Computed values

Crystal	Symmetry	Case	Functional	Formation energy [eV/atom]	experiment
hexagonal GaNi3Nb2	P6_3/mmc	-	r2SCAN	-0.33	-
tetragonal BiSrS2F	P4/nmm	-	HSE06+D3	-1.97	-
orthorhombic AlMnTa	Cmcm	-	r2SCAN	-0.32	-
rhombohedral ScCl3	R-3	spin-paired calculation	r²SCAN+rVV10	-2.51	ScCl3 (R-3): formation enthalpy = -922 kJ/mol (298 K)
triclinic Ba3CdCr4P8O32	P1	-	r²SCAN+U	-2.55	-
tetragonal YCa3	P4/nmm	-	r²SCAN+rVV10	0.04	-
cubic NbTl3Se4	I-43m	-	r²SCAN+rVV10	-0.68	-
monoclinic SnAu3P7	P2_1/m	-	r²SCAN+rVV10	-0.13	-
orthorhombic Hf4AcN6	Cmcm	-	r2SCAN	-1.85	-
Ca	Im-3m	-	r²SCAN+rVV10	0.02	-
cubic RuGe	P2_13	-	HSE06+D3	-0.55	-
2H delafossite AlCuO2	-	-	r2SCAN	-2.30	-
hexagonal Au2Ce3Sb3	P6_3/mmc	-	r2SCAN	-1.14	-
orthorhombic RhV12Ge3	Pmmm	-	r2SCAN	-0.37	-
monoclinic NiTeO4	P2_1/c	-	r2SCAN	-1.12	-
La24Ga7TiO48	Cm	-	r²SCANh	-3.40	-